Calculated properties

According to r2SCAN+rVV10, Li3YPdBi2 in R3m has an energy of formation of -0.70 eV per atom.